DFT results

According to PBEsol on r2SCAN geometries, cadmium diffusion via vacancies in hexagonal titanium silicon carbide (Ti<sub>3</sub>SiC<sub>2</sub>) in P6<sub>3</sub>/mmc (Si-site substitutional–vacancy pair, vacancy also on the Si site) (remark: the same calculation in r2SCAN missed its lab check) has an activation energy of diffusion at a fixed vacancy concentration of 0.81 eV.
According to RPBE on r2SCAN geometries, Hf migration by the vacancy mechanism in Pd2Si in P-62m (on Pd's site, paired with a vacancy of Pd) (remark: the same calculation in r2SCAN missed its lab check; the whole cell distorts, so it may depend on the cell's size) has an activation energy of diffusion at a fixed vacancy concentration of 1.16 eV.
According to optB86b-vdW on r2SCAN geometries, platinum diffusion via vacancies in cubic cobalt disilicide (CoSi<sub>2</sub>) in Fm-3m (begun from Pt on an Si site and an Si vacancy, lowest pair configuration with Pt relocated to an Co site) (remark: the same calculation in r2SCAN missed its lab check; a structure wasn't relaxed in its final electronic state; an upper bound) has an activation energy of diffusion at a fixed vacancy concentration of 0.97 eV.
According to RPBE on r2SCAN geometries, ruthenium diffusion via vacancies in cubic rhodium aluminide (RhAl) in Pm-3m (Rh-site substitutional–vacancy pair, vacancy also on the Rh site) (remark: the same calculation in r2SCAN missed its lab check) has an activation energy of diffusion at a fixed vacancy concentration of 3.75 eV.
At the r²SCAN level, Ti migration by the vacancy mechanism in PtAl2 in Fm-3m (on Al's site, paired with a vacancy of Al) (remark: this method missed its lab check) shows an activation energy of diffusion at a fixed vacancy concentration of 1.05 eV.
According to PBEsol on r2SCAN geometries, Ca migration by the vacancy mechanism in IrSi in Pnma (on Si's site, paired with a vacancy of Si, axes b < a < c) (remark: the same calculation in r2SCAN missed its lab check; the whole cell distorts, so it may depend on the cell's size; may not be converged with the cell's size; an upper bound) has an activation energy of diffusion at a fixed vacancy concentration of 0.55 eV.
At the RPBE on r2SCAN geometries level, gallium diffusion via vacancies in tetragonal Ru<sub>2</sub>Al<sub>3</sub> in I4/mmm (Al-site substitutional–vacancy pair, vacancy also on the Al site) (remark: the same calculation in r2SCAN missed its lab check; an upper bound) shows an activation energy of diffusion at a fixed vacancy concentration of 0.76 eV.
At the optB86b-vdW on r2SCAN geometries level, rhenium diffusion via vacancies in hexagonal Ti<sub>2</sub>AlC in P6<sub>3</sub>/mmc (Al-site substitutional–vacancy pair, vacancy also on the Al site) (remark: the same calculation in r2SCAN missed its lab check) shows an activation energy of diffusion at a fixed vacancy concentration of 0.53 eV.
According to optB86b-vdW on r2SCAN geometries, lithium diffusion via vacancies in hexagonal niobium diboride (NbB<sub>2</sub>) in P6/mmm (Nb-site substitutional–vacancy pair, vacancy also on the Nb site) (remark: the same calculation in r2SCAN missed its lab check) has an activation energy of diffusion at a fixed vacancy concentration of 5.82 eV.
According to r²SCAN, cadmium diffusion via vacancies in hexagonal molybdenum phosphide (MoP) in P-6m2 (Mo-site substitutional–vacancy pair, vacancy also on the Mo site) (remark: this method missed its lab check; a structure wasn't relaxed in its final electronic state; a saddle isn't fully relaxed) has an activation energy of diffusion at a fixed vacancy concentration of 3.57 eV.
According to r²SCAN, antimony diffusion via vacancies in orthorhombic dinickel silicide (Ni<sub>2</sub>Si) in Pnma (initial Sb substitution on the Ni sublattice with an Ni vacancy, most stable pair places Sb on a Si site, setting b < a < c) (remark: this method missed its lab check; an upper bound) has an activation energy of diffusion at a fixed vacancy concentration of 0.78 eV.
According to PBEsol on r2SCAN geometries, Rh migration by the vacancy mechanism in TaN in P-6m2 (on Ta's site, paired with a vacancy of Ta) (remark: the same calculation in r2SCAN missed its lab check) has an activation energy of diffusion at a fixed vacancy concentration of 2.82 eV.
According to r²SCAN, Au migration by the vacancy mechanism in TiSi in Pnma (on Ti's site, paired with a vacancy of Ti, axes b < c < a) (remark: this method missed its lab check) has an activation energy of diffusion at a fixed vacancy concentration of 2.75 eV.
At the PBEsol on r2SCAN geometries level, osmium diffusion via vacancies in hexagonal Ti<sub>2</sub>AlN in P6<sub>3</sub>/mmc (Al-site substitutional–vacancy pair, vacancy also on the Al site) (remark: the same calculation in r2SCAN missed its lab check) shows an activation energy of diffusion at a fixed vacancy concentration of 1.00 eV.
According to r²SCAN, indium diffusion via vacancies in orthorhombic titanium disilicide (TiSi<sub>2</sub>) in Cmcm (substituting for Si, with an Si vacancy partner, cell setting a < c < b) (remark: this method missed its lab check) has an activation energy of diffusion at a fixed vacancy concentration of 0.72 eV.
According to optB86b-vdW on r2SCAN geometries, bismuth diffusion via vacancies in trigonal Ni<sub>2</sub>Al<sub>3</sub> in P-3m1 (begun from Bi on an Ni site and an Ni vacancy, lowest pair configuration with Bi relocated to an Al site) (remark: the same calculation in r2SCAN missed its lab check; an upper bound) has an activation energy of diffusion at a fixed vacancy concentration of 1.02 eV.
At the PBEsol on r2SCAN geometries level, bismuth diffusion via vacancies in hexagonal Ta<sub>2</sub>AlC in P6<sub>3</sub>/mmc (Al-site substitutional–vacancy pair, vacancy also on the Al site) (remark: the same calculation in r2SCAN missed its lab check; may not be converged with the cell's size) shows an activation energy of diffusion at a fixed vacancy concentration of 0.19 eV.
At the r²SCAN level, niobium diffusion via vacancies in cubic ScAl in Pm-3m (Sc-site substitutional–vacancy pair, vacancy also on the Sc site) (remark: this method missed its lab check; the whole cell distorts, so it may depend on the cell's size) shows an activation energy of diffusion at a fixed vacancy concentration of 1.50 eV.
According to RPBE on r2SCAN geometries, Mn migration by the vacancy mechanism in RhSi in Pnma (on Rh's site, paired with a vacancy of Rh, axes b < a < c) (remark: the same calculation in r2SCAN missed its lab check; an upper bound) has an activation energy of diffusion at a fixed vacancy concentration of 2.45 eV.
At the RPBE on r2SCAN geometries level, Nb migration by the vacancy mechanism in RuSi in Pm-3m (on Si's site, paired with a vacancy of Si) (remark: the same calculation in r2SCAN missed its lab check; may not be converged with the cell's size) shows an activation energy of diffusion at a fixed vacancy concentration of 3.39 eV.
According to optB86b-vdW on r2SCAN geometries, zinc diffusion via vacancies in trigonal ditantalum nitride (Ta<sub>2</sub>N) in P-31m (Ta-site substitutional–vacancy pair, vacancy also on the Ta site) (remark: the same calculation in r2SCAN missed its lab check) has an activation energy of diffusion at a fixed vacancy concentration of 3.30 eV.
According to RPBE on r2SCAN geometries, chromium diffusion via vacancies in cubic Mo<sub>3</sub>Al in Pm-3n (Mo-site substitutional–vacancy pair, vacancy also on the Mo site) (remark: the same calculation in r2SCAN missed its lab check; an upper bound) has an activation energy of diffusion at a fixed vacancy concentration of 2.91 eV.
According to optB86b-vdW on r2SCAN geometries, silicon diffusion via vacancies in tetragonal iridium oxide (IrO<sub>2</sub>) in P4<sub>2</sub>/mnm (Ir-site substitutional–vacancy pair, vacancy also on the Ir site) (remark: the same calculation in r2SCAN missed its lab check) has an activation energy of diffusion at a fixed vacancy concentration of 4.00 eV.
At the RPBE on r2SCAN geometries level, molybdenum diffusion via vacancies in hexagonal niobium disilicide (NbSi<sub>2</sub>) in P6<sub>2</sub>22 (Nb-site substitutional–vacancy pair, vacancy also on the Nb site) (remark: the same calculation in r2SCAN missed its lab check; an upper bound) shows an activation energy of diffusion at a fixed vacancy concentration of 4.71 eV.